First-principles data

Compound, Space group, System, Functional, Result, experiment
In2SiS5, Pc, -, r2SCAN+rVV10, mass density 3.53 g/cm3; formation energy with respect to competing phases 27 meV per atom; crystal binding energy relative to isolated atoms 3.93 eV per atom, -
AlHf3N5, C2/m, -, DFT (r2SCAN), formation enthalpy -1.80 eV per atom, -
PbF2, I4/mmm, -, G0W0 with spin-orbit coupling, calculated VBM–CBM gap 4.98 eV, PbF2 (phase not stated): band gap 5.8 eV (300 K)
SrCu4As2, R-3m, (10-14)-oriented surface, DFT (r2SCAN), γ_surf 0.74 J/m2, -